Computed values

With LAK + Landauer transport, we obtain for N at the Σ27 (115)[1-10] symmetric tilt grain boundary of fcc Cu (interstitial solute, areal density 3.01 nm⁻²) (remark: the same calculation in r2SCAN missed its lab check on pure metals' clean boundaries; may depend on the cell's size; may not be converged) a solute-induced increase in specific grain boundary resistance of 0.261 fΩ m², an area-specific resistance of 0.385 fΩ m², a mean probability of electron backscattering at the interface of 30.2 % and a ballistic Landauer conductance per unit area of 0.7855 ×10¹⁵ S/m². With PBEsol + Landauer transport, we obtain for aluminum at the Σ17 (530) symmetric grain boundary with tilt axis [001] in body-centred cubic molybdenum (on Mo sites, solute coverage 3.46 atoms/nm²) (remark: the same calculation in r2SCAN missed its lab check on pure metals' clean boundaries; may not be converged) a solute-induced increase in specific grain boundary resistance of 0.253 fΩ m², an area-specific resistance of 1.06 fΩ m², a mean probability of electron backscattering at the interface of 56.8 % and a ballistic Landauer conductance per unit area of 0.5342 ×10¹⁵ S/m². Calculations on H at the Σ13 (510)[001] symmetric tilt grain boundary in bcc W (interstitial, 3.91 solute atoms per nm²) with LAK + Landauer transport (remark: the same calculation in r2SCAN missed its lab check on pure metals' clean boundaries; may not be converged) yield a solute-induced increase in specific grain boundary resistance of -0.095 fΩ m², an area-specific resistance of 0.762 fΩ m², a mean probability of electron backscattering at the interface of 37.2 % and a ballistic Landauer conductance per unit area of 0.4877 ×10¹⁵ S/m². With LAK + Landauer transport, we obtain for S at the (11-24)[1-100] symmetric tilt grain boundary in hcp Ru (interstitial, 3.1 solute atoms per nm²) (remark: the same calculation in r2SCAN missed its lab check on pure metals' clean boundaries; may not be converged) a solute-induced increase in specific grain boundary resistance of -0.115 fΩ m², an area-specific resistance of 0.634 fΩ m², a mean probability of electron backscattering at the interface of 52.8 % and a ballistic Landauer conductance per unit area of 0.8335 ×10¹⁵ S/m². With r²SCAN + Landauer transport, we obtain for P at the Σ9 (114)[1-10] symmetric tilt boundary in face-centred cubic Rh (on Rh sites, solute coverage 3.26 atoms/nm²) (remark: this method missed its lab check on pure metals' clean boundaries; the solute changed the boundary's structure; may not be converged) a solute-induced increase in specific grain boundary resistance of 0.142 fΩ m², an area-specific resistance of 0.552 fΩ m², a mean probability of electron backscattering at the interface of 56.6 % and a ballistic Landauer conductance per unit area of 1.026 ×10¹⁵ S/m². Calculations on Zn solute at the fcc Ir Σ3 (111)[1-10] STGB (coherent twin) (on Ir sites, solute coverage 1.3 atoms/nm²) with PBEsol with spin–orbit coupling + Landauer transport (remark: the same calculation in r2SCAN missed its lab check on pure metals' clean boundaries; may not be converged) yield a solute-induced increase in specific grain boundary resistance of 0.105 fΩ m², an area-specific resistance of 0.243 fΩ m², a mean probability of electron backscattering at the interface of 30.6 % and a ballistic Landauer conductance per unit area of 1.259 ×10¹⁵ S/m².